Mg<sub>5</sub>NiIn (space group P4/mmm, #123), +1.5% biaxial strain in the (001) plane; TPSS; calculated band gap 0.00 eV